Formula, Symmetry, Case, Functional, Remark, ²⁹Si isotropic hyperfine coupling constant [MHz], A_dip(²⁹Si) (A∥ = A_iso + 2A_dip) [MHz]
diamond cubic Si, Fd-3m, "Au on Si's site next to Ga on Si's site, charge 0, spin 1, about C3v symmetry, nucleus: Si with 4 Si at 2.34 to 2.36 Å, 3.91 Å from the atom with the most spin, mean of 6 alike", PBEsol on HSE06 geometries, the ground state is unsure; the isotropic part lacks core polarization, -4.26, -1.75
4H-silicon carbide, -, "beryllium–aluminum complex (Be_Si–Al_Si), 4H polytype, charge -1, spin 1, on the hexagonal site of Si and the hexagonal site of Si, about C1 symmetry, nucleus: Si with 4 C at 1.86 to 1.90 Å, 1.86 Å from the atom with the most spin", HSE, the ground state is unsure; the isotropic part lacks core polarization, 13.4, -0.61